DFT results

With GAM, we obtain for Ba2Mg4SbAsBi2 (Cm) an energy of mixing from BaMg2SbBi and BaMg2AsBi in the P3m1 structure of 3.181 meV/atom.